DFT results

compound & symmetry & functional & remark & magnetic moment [μB/atom] \\
\hline
Li$_{24}$FeNb$_{7}$O$_{32}$ & R3m & HSEsol & the magnetic order is undecided & 0.05 \\
Zr$_{2}$AuZn$_{16}$ & R3m & DFT-r2SCAN & - & 0.00 \\
Al$_{2}$Te$_{5}$ & I4/m & r²SCAN+rVV10 & - & 0.00 \\
Al$_{7}$V$_{24}$BO$_{72}$ & P$\bar{1}$ & DFT-r2SCAN & - & 0.00 \\
V5Se8 & C2/m & revTPSS & the magnetic order is undecided & 0.16 \\
WIr2Zn & Pmm2 & DFT-r2SCAN & - & 0.00 \\
Ni$_{2}$PtSn$_{4}$ & C2/m & r²SCAN+rVV10 & - & 0.00 \\
VZn$_{6}$ & Fm$\bar{3}$m & r²SCAN+rVV10 & - & 0.22 \\
SrMgF$_{4}$ & P2$_{1}$ & DFT-r2SCAN & - & 0.00 \\
BaMg(CO$_{3}$)$_{2}$ & R$\bar{3}$c & r²SCAN+rVV10 & - & 0.00 \\
ZrRuH$_{3}$ & Cmcm & r²SCAN+rVV10 & - & 0.00 \\
Ir$_{8}$As$_{23}$N & Pm & DFT-HSE06 & - & 0.00 \\
ZnMnGeO$_{4}$ & Pnma & r²SCAN+U+rVV10 & - & 0.00 \\
Hg$_{2}$SiS$_{4}$ & I$\bar{4}$ & r²SCAN+rVV10 & - & 0.00 \\
Sc$_{3}$Sb$_{2}$Se & Immm & DFT-r2SCAN & - & 0.00 \\
La$_{2}$InSb & Cmcm & DFT-r2SCAN & - & 0.00 \\